r2SCAN predicts that a Zn_Cu center in HgCu2GeSSe3 (space group Cm) (1/8 substitution) has a substitution energy of -0.15 eV. rMS-RPBEl predicts that Ag substituting for Mg in CaMg2Ir (space group Cmcm) (1 in 16) (remark: doubtful: it includes the strain energy of another functional's geometry) has a substitution energy of 0.53 eV. PET-OMAD-S (machine-learned potential) gives a Cl_Te center in cinnabar CdTe (1/12 substitution) a substitution energy of -0.49 eV. PBEsol predicts that a Ni_Co center in CuCoF6 (space group R-3) (1/4 substitution) (remark: doubtful) has a substitution energy of 0.65 eV. HSE06 gives In substituting for Zn (8-fold site) in CaCu2Zn9 (space group P6/mmm) (1 in 27) (remark: doubtful: it includes the strain energy of another functional's geometry) a substitution energy of -0.22 eV. HSE06 predicts that an As_Sn center (site 5 of 6) in Sn3Ge3Si (space group Cm) (1/18 substitution) has a substitution energy of 0.60 eV. HSE06 predicts that an Ir_Ga center in GaTi2C MAX phase (1/8 substitution) (remark: doubtful: it includes the strain energy of another functional's geometry) has a substitution energy of 1.07 eV. HSE06 gives a Na_La center in anti-ThCr2Si2-type BiLa2O2 (1/10 substitution) a substitution energy of 3.96 eV.